First-principles data

When AgAlSeTe (space group I212121) is calculated with PET-OMat-S (machine-learned potential), the heat of formation is -0.48 eV/atom.
We ran DFT (LDA) on Ti2PtNiCu2Al2 (space group P-4m2) (remark: doubtful: it includes the strain energy of another functional's geometry) and found that its heat of formation is -0.63 eV/atom.
We ran SevenNet-l3i5 (machine-learned potential) on PdPbBr6 (space group R-3m) and found that its heat of formation is -0.56 eV/atom.
We ran optB88-vdW on the Mg-In compound Mg2In (space group I4/mmm) and found that its heat of formation is -0.02 eV/atom.